Q: What does DD-PBE0 on HSE06 geometries give for the copper-sulfur pair (Cuᵢ–S_O) in monoclinic hafnium oxide (charge +2, spin 1/2, on the O site with 3 Hf at a mean 2.08 Å, about C1 symmetry, nucleus: Hf with 7 O at 2.04 to 2.20 Å, 3.0 Å from the atom with the most spin) (remark: hardly checked against measurements for such a metal; the isotropic part lacks core polarization)?
A: The A_iso(¹⁷⁷Hf) is -3.42 MHz and the axial part (A∥ − A_iso)/2 of the ¹⁷⁷Hf hyperfine tensor is 0.29 MHz.

Q: What does HSE give for the yttrium-lanthanum pair (Y_Zr–La_Zr) in ordered Hf₀.₅Zr₀.₅O₂ (No. 7) (polar orthorhombic phase, Hf and Zr in alternate (001) planes, charge -1, spin 1/2, about C1 symmetry, nucleus: Hf with 7 O at 2.03 to 2.26 Å, 2.06 Å from the atom with the most spin) (remark: this charge is never the stable one; the isotropic part lacks core polarization)?
A: The A_iso(¹⁷⁷Hf) is -25.9 MHz and the axial part (A∥ − A_iso)/2 of the ¹⁷⁷Hf hyperfine tensor is -0.78 MHz.